Simulation summary

Compound & Space group & Case & measured & Method & Result \\
\hline
NbO2F (niobium dioxide fluoride) & R3m, rhombohedral & - & NbO2F (Pm-3m): density = 4 g/cm³ & r²SCAN & volumetric mass density 3.22 g/cm3; E_compound − E_competing phases 284 meV atom⁻¹; E_coh per atom 6.06 eV/atom \\
ZrTiO4 (zirconium titanate) & Cmmm, orthorhombic & - & ZrTiO4 (orthorhombic, Pbcn): density = 5.06 g/cm³ & r²SCAN & volumetric mass density 4.84 g/cm3; E_coh per atom 7.08 eV/atom \\
FeOBr (iron(III) oxide bromide) & Pmmn, orthorhombic & - & - & r2SCAN+U+rVV10 & volumetric mass density 4.66 g/cm3; E_compound − E_competing phases 16 meV atom⁻¹ \\
AgSn2Bi3 & R3m & - & - & r2SCAN+rVV10 & volumetric mass density 8.35 g/cm3; E_compound − E_competing phases 43 meV atom⁻¹; E_coh per atom 2.91 eV/atom; DOS at E_F 0.16 per eV per atom \\
Cu4Mn3Si & C2, monoclinic & - & - & r²SCAN & volumetric mass density 7.37 g/cm3; E_coh per atom 3.75 eV/atom; DOS at E_F 0.652 per eV per atom \\
Au2PbO5 & C2/c, monoclinic & - & - & r2SCAN+rVV10 & volumetric mass density 11.16 g/cm3; E_compound − E_competing phases 166 meV atom⁻¹; E_coh per atom 3.51 eV/atom; DOS at E_F 0.04 per eV per atom \\
TiEuPrO4 & Pc, monoclinic & - & - & r2SCAN+U & volumetric mass density 6.92 g/cm3 \\
Sn4Sc3B & P-1, triclinic & - & - & r²SCAN & volumetric mass density 6.11 g/cm3; E_compound − E_competing phases 62 meV atom⁻¹; E_coh per atom 4.46 eV/atom; DOS at E_F 0.44 per eV per atom \\
Nb4B & Cmcm & - & - & r²SCAN & volumetric mass density 8.25 g/cm3; E_compound − E_competing phases 32 meV atom⁻¹; E_coh per atom 6.71 eV/atom; DOS at E_F 0.88 per eV per atom \\
CsHgBr3 & R-3c & - & - & r2SCAN+rVV10 & volumetric mass density 5.57 g/cm3; E_compound − E_competing phases 15 meV atom⁻¹; E_coh per atom 2.36 eV/atom; DOS at E_F 0.14 per eV per atom \\
HgAg5Ti & Pmma, orthorhombic & - & - & r²SCAN & volumetric mass density 10.53 g/cm3; E_compound − E_competing phases 17 meV atom⁻¹; DOS at E_F 0.37 per eV per atom \\
BaNiSe2O6 & R-3, rhombohedral & - & - & r2SCAN+U & volumetric mass density 5.08 g/cm3; E_compound − E_competing phases 28 meV atom⁻¹ \\
MnSi2 (manganese disilicide) & Fddd, orthorhombic & - & MnSi2 (tetragonal): density = 5.24 g/cm³ & r²SCAN & volumetric mass density 5.29 g/cm3; E_compound − E_competing phases 125 meV atom⁻¹; E_coh per atom 4.30 eV/atom; DOS at E_F 0.14 per eV per atom \\
NiZnCu2O5 & P-1, triclinic & - & - & r2SCAN+U & volumetric mass density 6.18 g/cm3; E_compound − E_competing phases 117 meV atom⁻¹; DOS at E_F 0.10 per eV per atom \\
Ti4ScMnSe12 & P-31m, trigonal & - & - & r2SCAN+rVV10 & volumetric mass density 5.19 g/cm3; E_compound − E_competing phases 38 meV atom⁻¹; E_coh per atom 4.54 eV/atom; DOS at E_F 0.17 per eV per atom \\
In5C3 & P21/c, monoclinic & - & - & r²SCAN & volumetric mass density 6.11 g/cm3; E_coh per atom 4.33 eV/atom; DOS at E_F 0.28 per eV per atom \\
MgPo (magnesium polonide) & F-43m, cubic & - & MgPo (NiAs type, P63/mmc): density = 6.7 g/cm³ (calculated from lattice parameters) & r²SCAN & volumetric mass density 5.25 g/cm3; E_compound − E_competing phases -402 meV atom⁻¹; E_coh per atom 2.72 eV/atom \\
SrSnC & Ama2 & - & - & r²SCAN & volumetric mass density 4.77 g/cm3; E_compound − E_competing phases 17 meV atom⁻¹; E_coh per atom 4.74 eV/atom; DOS at E_F 0.25 per eV per atom \\
CoTiW2S6 & Cmcm & - & - & r2SCAN+rVV10 & volumetric mass density 6.80 g/cm3; E_compound − E_competing phases 46 meV atom⁻¹; E_coh per atom 5.50 eV/atom; DOS at E_F 0.19 per eV per atom \\
Nb2SiO5 & P-1, triclinic & - & - & r²SCAN & volumetric mass density 5.16 g/cm3; E_compound − E_competing phases 14 meV atom⁻¹; E_coh per atom 6.70 eV/atom \\
Zr2O6C & P-1, triclinic & - & - & r2SCAN+rVV10 & volumetric mass density 4.67 g/cm3; E_compound − E_competing phases 89 meV atom⁻¹; E_coh per atom 6.99 eV/atom \\
Mn7SiO16 & Cmmm & - & - & r2SCAN+U & volumetric mass density 5.11 g/cm3; E_compound − E_competing phases 29 meV atom⁻¹ \\
Sc2Mg2O5 & Cmcm, orthorhombic & - & - & r²SCAN & volumetric mass density 3.88 g/cm3; E_compound − E_competing phases 71 meV atom⁻¹; E_coh per atom 6.25 eV/atom \\
Ti2Zr2N3 & C2/m, monoclinic & - & - & r²SCAN & volumetric mass density 6.17 g/cm3; E_compound − E_competing phases -19 meV atom⁻¹; E_coh per atom 6.78 eV/atom; DOS at E_F 0.47 per eV per atom \\
Be2La2GeSi & P63mc, hexagonal & - & - & PBEsol & volumetric mass density 5.50 g/cm3; E_compound − E_competing phases 11 meV atom⁻¹; DOS at E_F 0.84 per eV per atom \\
AsSe2 & C2, monoclinic & - & - & r2SCAN+rVV10 & volumetric mass density 4.86 g/cm3; E_compound − E_competing phases 23 meV atom⁻¹; E_coh per atom 2.91 eV/atom \\
BeY2Si3 & P6/mmm, hexagonal & - & - & r²SCAN & volumetric mass density 4.16 g/cm3; E_compound − E_competing phases 14 meV atom⁻¹; E_coh per atom 5.05 eV/atom; DOS at E_F 0.24 per eV per atom \\
IrInO & R-3, rhombohedral & spin-unpolarized & - & r²SCAN & volumetric mass density 11.94 g/cm3; E_coh per atom 5.10 eV/atom; DOS at E_F 0.365 per eV per atom \\
PdNbS3 & R-3, rhombohedral & - & - & r2SCAN+rVV10 & volumetric mass density 4.76 g/cm3; E_compound − E_competing phases 69 meV atom⁻¹; E_coh per atom 4.95 eV/atom; DOS at E_F 0.31 per eV per atom \\
Fe7Sn & Im-3m & - & - & r²SCAN & volumetric mass density 8.25 g/cm3; E_compound − E_competing phases 73 meV atom⁻¹; E_coh per atom 4.42 eV/atom; DOS at E_F 0.47 per eV per atom \\
SnSi2S6 & Ibam, orthorhombic & spin-unpolarized & - & r2SCAN+rVV10 & volumetric mass density 2.60 g/cm3; E_coh per atom 4.11 eV/atom \\
In2NbO5 & Pc & - & - & r²SCAN & volumetric mass density 6.12 g/cm3; E_compound − E_competing phases 39 meV atom⁻¹ \\